DD-RSH-CAM gives a lithium-for-gallium substitution in ordered Ga0.125Al0.875N [Cm] (ordered alloy) (remark: a further charge may be stable) a maximum stable charge state, q_max of 3 e and a minimum stable charge q_min of -2 e.
r²SCAN gives an In atom (bonded to 6 O; 3.64 Å from the defect) at an O vacancy holding two H (charge +2; as one H on metal and a hydroxyl; the missing O was bonded to 3 In; nearest metals In at 2.2 Å, In at 2.3 Å, In at 2.4 Å, In at 3.2 Å and In at 3.2 Å) in amorphous In2O3 (remark: not checked against measurements; a learned potential made the glass; without the cell's charged background, about 0.2 eV higher per unit of positive charge; with the core hole its sign may differ) an initial-state ΔBE(In 1s) vs. the In mean in the defect-free film of 0.16 eV and an In 1s binding energy shift in the initial-state approximation, relative to the same atom without the defect of 0.05 eV.
RPBE//rev-vdW-DF2 predicts that the reaction Ta(NH2)(Cp)* → Ta(NH2)* + (Cp)* on N-terminated ε-TaN(10-11) (remark: the saddle has no imaginary mode on a rigid slab; the surface itself rearranges) has a forward barrier Ea,fwd, referenced to the adsorbed reactant of 2.25 eV.
harmonic transition-state theory on optB88-vdW//rev-vdW-DF2 predicts that the reaction N2H4* + Cl* → NH2NH* + HCl* on Mo(321) precovered with 7.2 Cl per nm² (cell cross-section 1.11 nm^2) (remark: the same calculation in rev-vdW-DF2 missed its lab check on clean surfaces' barriers; the barrier may be too high, as the path starts above the reactants' lowest state) has a log10 of the forward rate constant in s⁻¹ at 200 °C, per site at unit coverages of -3.7, a log10 of the forward rate constant in s⁻¹ at 300 °C, per site at unit coverages of -0.6, a log10 of the forward rate constant in s⁻¹ at 400 °C, per site at unit coverages of 1.6 and a log10 of the reverse rate constant in s⁻¹ at 300 °C, per site at unit coverages of 9.6.